With r²SCAN+rVV10, we obtain for an inhibitor layer of CF3C2H4SH (bound by CF3C2H4SH + OH* → C3H4SF3* + H2O) on amorphous SiO2 with 4.1 OH/nm² (1.45 nm² periodic slab model) (remark: this method missed its lab check on layers' densities and losses; one patch of a glass that a learned potential made; the slab has a lower form; this layer may not form) a differential adsorption reaction energy per molecule, 0 → 0.7 molecules/nm² (negative = exothermic) of 0.26 eV, a differential adsorption reaction energy per molecule, 0.7 → 1.4 molecules/nm² (negative = exothermic) of 0.43 eV, a differential adsorption reaction energy per molecule, 1.4 → 2.1 molecules/nm² (negative = exothermic) of 0.33 eV and a differential adsorption reaction energy per molecule, 2.1 → 2.8 molecules/nm² (negative = exothermic) of 0.40 eV.
Calculations on an inhibitor layer of ethanol (bound by EtOH → C2H5O* + ½ H2) on clean Cu(111) (1.48 nm² periodic slab model) with RPBE//r²SCAN+rVV10 (remark: r2SCAN+rVV10 missed its lab check on layers' densities and losses) yield a differential adsorption reaction energy per molecule, 0 → 0.7 molecules/nm² (negative = exothermic) of 0.53 eV, a differential adsorption reaction energy per molecule, 0.7 → 1.3 molecules/nm² (negative = exothermic) of 0.59 eV, a differential adsorption reaction energy per molecule, 1.3 → 2 molecules/nm² (negative = exothermic) of 0.63 eV, a differential adsorption reaction energy per molecule, 2 → 2.7 molecules/nm² (negative = exothermic) of 0.69 eV, a differential adsorption reaction energy per molecule, 2.7 → 3.4 molecules/nm² (negative = exothermic) of 0.76 eV and a differential adsorption reaction energy per molecule, 3.4 → 4 molecules/nm² (negative = exothermic) of 0.72 eV.